DFT results

With r²SCAN+rVV10, we obtain for one Sb atom on a free-standing 1H-MoS$_{2}$ sheet with a MoS3 vacancy complex cut from the top side, three S neighbours of the missing Mo being absent (at the energy maximum along the penetration reaction coordinate) an energy required to deform the sheet of 1.96 eV.
With r²SCAN+rVV10, we obtain for single Au atom on suspended single-layer 1H-MoTe$_{2}$ with one V_Te in the top face (at the energy maximum along the penetration reaction coordinate) an energy required to deform the sheet of 2.51 eV.